We ran r²SCAN on Li4FeTe3O12 (P2, No. 3) and found that its largest atomic spin magnetic moment is 4.130 μ_B.
When ordered Sn0.5Ge0.5 (P3m1, No. 156) (under biaxial strain of -2% in the (0001) plane) is calculated with GGA-PBEsol, the atomic volume is 27.8 A^3/atom.
We ran SevenNet-l3i5 (machine-learned potential) on HgMg3S3Te (Cm, No. 8) (remark: without LO-TO splitting) and found that its ω_max(Γ) is 317 cm^-1.
When MnFePtNi5 (P4/mmm, No. 123) (under biaxial strain of -1.5% in the (100) plane) is calculated with MACE-MPA-0 (machine-learned potential), the E(ε) − E(0) is 4.880 meV atom⁻¹ and the mean in-plane stress (negative in compression) is -4.497 GPa.
We ran GGA-PBE on ordered Na0.5Li0.5H (P4/mmm, No. 123) (under biaxial strain of +2% in the (001) plane) and found that its hole effective mass mh* harmonically averaged over directions is 0.718 m_0, its E(ε) − E(0) is 1.713 meV atom⁻¹ and its mean in-plane stress (negative in compression) is 1.144 GPa.
When a free-standing 2D crystal of SnSSe is calculated with GGA-PBE, the lattice constant a is 3.782 Å, the mean nearest-neighbour distance is 2.656 Å and the thickness t measured between outermost atomic centres is 3.076 Å.
When SrCu2N2 (P2/m, No. 10) (under biaxial strain of -1.5% in the (010) plane) is calculated with GGA-PBEsol, the electronic DOS in a window of about ±0.2 eV centered on the Fermi energy is 0.711 states/eV per atom, the E(ε) − E(0) is 4.043 meV atom⁻¹ and the mean in-plane stress (negative in compression) is -3.091 GPa.
When Ru2CoNiAl4 (Cmmm, No. 65) (under biaxial strain of -3% in the (001) plane) is calculated with r²SCAN, the theoretical band gap is 0.00 eV.
When BaSrZr2O6 (Amm2, No. 38) (under biaxial strain of +2.4% in the (001) plane) is calculated with GGA-PBEsol, the E(ε) − E(0) is 14.47 meV atom⁻¹ and the mean in-plane stress (negative in compression) is 6.714 GPa.
We ran HSE06@PBE on K3Cl2Br (P-6m2, No. 187) (in the unit cell of Rb3Cl2Br) and found that its theoretical band gap is 5.10 eV.
When KEuPd5Zn5 (Cmm2, No. 35) is calculated with revPBE+U, the magnetic moment per atom is 0.60 μB/atom.
We ran GGA-PBEsol on LiAg7O4 (C2/m, No. 12) and found that its hole effective mass mh* harmonically averaged over directions is 0.445 m_0.